{"compound": "amorphous GaZnO_x (Ga/Zn = 5/1)", "system": "O atom (neighbours Ga at 1.84 Å (which has 4 O), Ga at 1.95 Å (4 O), Ga at 2.09 Å (4 O); 1.99 Å from the defect) at an O vacancy (charge +2; the missing O was bonded to 3 Ga; nearest metals Ga at 1.7 Å, Ga at 2.4 Å, Ga at 2.7 Å, Ga at 2.9 Å and Ga at 3.2 Å), spectrum broadened by 1 eV, photon energies calibrated using the experimental ZnO peak", "method": "r²SCAN with half a core hole", "remark": "such values missed their lab check; a learned potential made the glass", "O K-edge absorption onset at a cross section of 0.25 Mb [eV]": 532.54, "center of mass of the O K-edge XAS spectrum between 528 and 548 eV [eV]": 538.71, "O K-edge XAS peak position (1st of 3 peaks) [eV]": 534.2, "energy position of oxygen K-edge XANES peak 2 of 3 [eV]": 537.2, "energy of the 3rd of 3 absorption maxima at the oxygen K edge [eV]": 541.0}
{"compound": "amorphous InGaO_x (In/Ga = 1/5)", "system": "O atom (bonded to 1 In and 2 Ga; 3.62 Å from the defect) at interstitial H (charge -1; as a hydroxyl; nearest metals Ga at 2.4 Å, Ga at 2.6 Å, Ga at 2.7 Å, Ga at 2.7 Å and Ga at 2.8 Å)", "method": "r2SCAN meta-GGA", "remark": "not checked against measurements; a learned potential made the glass; metals trap two of the electrons, and in HSE06 such forms are almost never as stable as charge +1; without the cell's charged background, about 0.2 eV higher per unit of positive charge; with the core hole its sign may differ", "initial-state oxygen 1s core-electron binding energy minus its mean value in the film without defects [eV]": 0.12, "ΔE_B(O 1s, initial state) with respect to the same site in the defect-free cell [eV]": 0.13}
{"compound": "bond scission of adsorbed AlH₃Cl that gives AlH₂Cl* and H* on molybdenum (110)", "method": "rev-vdW-DF2", "remark": "this method missed its lab check; a bond is so stretched that an adsorbate may be little more than its pieces; the path may not begin at the reactant's pose; no saddle was found on the path", "barrier along the proposed path, relative to the adsorbed reactant [eV]": 0.04}
{"compound": "zircon-type HfSiO₄", "system": "Y incorporated on the Hf sublattice neighboring F incorporated on the O sublattice, energetically preferred configuration in each charge state", "method": "HSEsol", "remark": "one charge would lose its carrier to a band; not checked against measurements", "(0/1+) CTL above the VBM [eV]": -0.02, "dε(+1/0)/dP, referenced to the VBM [meV/GPa]": -6, "rate of change with pressure of E_C − E_T for the (+1/0) level [meV/GPa]": 29}
{"compound": "CdF₂ surface with (111) orientation", "system": "reaction Cd(acac)2* → Cd vacancy + Cd(acac)2(g) at a top Cd atom (originally bonded to 7 F), 1.50 nm² surface cell", "method": "ωB97M-V//r²SCAN+rVV10", "remark": "not checked against measurements", "energy change on desorption of the etch product [eV]": 3.81}
{"compound": "α-cristobalite SiO2(101) with 4.9 single silanols per nm²", "system": "O atom (in C12H14O3Y; bonded to O and C; one of 2 alike) of the adsorbed product of the step O-Y(MeCp)2* + O3 → O-Y(MeCp)(MeCpO3)* (earlier: Y(MeCp)3 binds at O-H and loses MeCp as MeCpH), coverage 0.61 per nm²", "method": "r²SCAN+rVV10", "remark": "the product may have lower forms", "bond length d(O-O) [Å]": 1.43, "bond length d(O-C) [Å]": 1.45, "height z (z = 0 at the top heavy atom of the adsorbate-free surface) [Å]": 1.2}
{"compound": "F-covered GaAs(110) at a coverage of 3.0 F atoms/nm², starting from the clean surface", "system": "reaction 1/2 F2(g) → F(surface), 1.35 nm² surface cell", "method": "HSE06//r²SCAN+rVV10", "remark": "r2SCAN+rVV10 missed its lab check on metals; a rebuilt layer, which a real surface needn't reach", "average reaction energy from zero to this coverage [eV]": -3.48, "interval-averaged reaction energy (coverage from 1.5/nm² to the current coverage) [eV]": -3.89}
{"compound": "α-PbO₂ phase of TiO₂ with 1 Sb substituting for Ti and 1 N for O per 16-formula-unit cell", "system": "lowest-energy configuration found, zero stress, space group P1", "method": "HSE06 on r²SCAN+rVV10 geometries", "remark": "not checked against measurements; the α-PbO2-type cell's phonons weren't tested", "calculated band gap [eV]": 3.27}
{"compound": "tetragonal (P42/nmc) ZrO2 with Al on 3.12% of the cation sites and Cl on 1.56% of the anion sites", "system": "stress-free, one quasi-random Zr31AlO63Cl cell", "method": "r²SCAN+rVV10", "volumetric mass density [g/cm3]": 5.976, "effective phonon frequency of the polar modes [1/cm]": 208}
{"compound": "dissociation of adsorbed NH₃ into NH₂* and H* on Ru(0001) bearing 1.3 1,5-cyclooctadiene per nm²", "system": "1.59 nm² cell, cod: 1,5-cyclooctadiene", "method": "harmonic transition-state theory on RPBE//rev-vdW-DF2", "log10 of the forward rate coefficient in s⁻¹ at 200 °C": 1.2, "log10 of the forward rate coefficient in s⁻¹ at 300 °C": 3.2, "log10 of the forward rate coefficient in s⁻¹ at 400 °C": 4.7, "log10(k_rev/s⁻¹) at 300 °C, per site at unit coverages": 2.2}
{"compound": "4H-SiC", "system": "P incorporated on the Si sublattice neighboring Cl incorporated on the C sublattice, 4H polytype, charge -1, spin 1/2, on the hexagonal site of C and the quasi-cubic site of Si, about C1 symmetry, nucleus: P with 3 C at 1.80 to 1.81 Å and 3 Si at 2.47 to 2.48 Å, part of the defect, 4.19 Å from the atom with the most spin", "method": "DD-PBE0 on HSE06 geometries", "net unpaired spin inside the atomic Voronoi polyhedron [electrons]": 0.004}
{"compound": "HfO₂ (polar orthorhombic, No. 29) doped with Mg and Nb on 3.12% and 6.25% of the cation sites respectively", "system": "fully relaxed, one Hf₂₉Nb₂MgO₆₄ SQS, uniform switching through the tetragonal P4_2/nmc structure", "method": "HSE06 on r²SCAN+rVV10 geometries", "calculated band gap (at the transition state) [eV]": 4.89}
{"compound": "Mn incorporated on an interfacial Sc lattice site in a commensurate Al₃Sc(111)/Ti(0001) heterostructure", "system": "interfacial solute density of one atom per 0.87 nm², 1:4 surface cells in coincidence at 0°, titanium layer strained by -1.6% and -1.6%", "method": "r2SCAN meta-GGA", "remark": "this method missed its lab check; an idealized interface, with no sites tried inside the Ti; the conductor would break within itself first", "Rice-Wang change in work of separation per solute atom, solute on the Al₃Sc fracture surface (negative if embrittling) [eV]": 0.37, "shift in the work of separation per unit interface area due to segregation, for cleavage leaving the solute on Al₃Sc [J m⁻²]": 0.07}
{"compound": "AuAl2", "space_group": "Fm-3m", "system": "Ar migration by the interstitial mechanism, on the way Ar takes a site of Al and pushes that atom out", "method": "r²SCAN + harmonic transition-state theory", "remark": "not checked against measurements; one saddle of the network is mostly a move of host atoms, with an assumed prefactor; most of the impurity would be trapped at vacancies, so a measured diffusivity would be lower", "log₁₀[D(100 °C)/(m² s⁻¹)]": -10.7, "log₁₀[D(400 °C)/(m² s⁻¹)]": -8.5, "log₁₀[D(800 °C)/(m² s⁻¹)]": -7.5, "effective activation energy of diffusivity, −k_B d(ln D)/d(1/T), at 400 °C [eV]": 0.35, "common logarithm of the diffusion frequency factor D₀ in m²/s at 400 °C": -5.9}
{"compound": "β-Si3N4(0001) with 6.0 F and 6.0 NH per nm²", "system": "Al atom (bonded to 2 C and Cl, and to F of the surface) of intact adsorbed AlMe2Cl, coverage 0.67 per nm²", "method": "PBEsol ΔSCF on r²SCAN+rVV10 geometries", "remark": "not checked against measurements", "Al 2p3/2 photoelectron binding-energy shift ΔE_b, taking Al bonded to 2 C and Cl in gaseous AlCl(CH3)2 as zero [eV]": -1.43}
{"compound": "C49-TiSi₂(021), Si-terminated, with one Si at 5.4 Å depth replaced by Rh", "system": "axes labelled so that a < c < b", "method": "rev-vdW-DF2", "remark": "this method missed its lab check on pure metals; the real surface would probably be partly covered by its own adatoms", "substitutional formation energy E_form (Rh supplied by solid rhodium, Si removed to solid silicon) [eV]": 0.70}